Simulation summary

At the rev-vdW-DF2 level, La$_2$GeBr$_2$ (No. 164) (+2.25% shear strain between [1-100] and [11-20]) (remark: doubtful: the gap is so narrow that the bands may be inverted) shows a hole mass (harmonic mean over directions) of 0.896 m_e.